First-principles data

| formula | space group | functional | remark | result |
|---|---|---|---|---|
| Sc<sub>6</sub>Al<sub>4</sub>B<sub>9</sub> | P3m1 | r2SCAN | - | magnetic moment per atom 0.00 μ_B/atom |
| BeGa23Nb5PO48 | Cm | r2SCANh | - | calculated band-gap energy 1.26 eV |
| YTh<sub>5</sub> | P-3m1 | LDA | - | shear modulus of elasticity 42 GPa; Young modulus 103 GPa |
| MgTi<sub>3</sub>O<sub>7</sub> | P-1 | HSE06 | - | calculated band-gap energy 4.28 eV |
| Ca<sub>4</sub>Ag<sub>4</sub>BAs<sub>3</sub>S<sub>12</sub> | R3 | r2SCAN | - | V/N 25.4 A^3/atom |
| V3(PO4)2 | Pca21 | r2SCAN+U | - | ΔE<sub>f</sub> -2.44 eV atom⁻¹ |
| RaPbS2 | P21/c | r2SCAN | - | V/N 33.3 A^3/atom |
| Pb<sub>2</sub>ZnNiO<sub>6</sub> | R3 | r2SCAN+U | - | magnetic moment per atom 0.00 μ_B/atom |
| Li<sub>7</sub>TaO<sub>6</sub>(001) | P-1 | r2SCAN+rVV10 | - | ionisation energy I at the semilocal level 4.05 eV; χ (semilocal DFT) -1.00 eV |
| LiAlSiTe<sub>2</sub>Se<sub>2</sub>(100) | C2 | r2SCAN+rVV10 | - | E<sub>surf</sub> 0.53 J/m^2 |
| 3C-silicon carbide | F-43m | DD-r2SCANH | - | energy by which the lowest direct gap exceeds the band gap with the DD-r2SCANH functional 3.51 eV |
| BaPb<sub>7</sub>Zr<sub>7</sub>TcO<sub>24</sub> | R3 | r2SCAN | the magnetic order is undecided | magnetic moment per atom 0.07 μ_B/atom |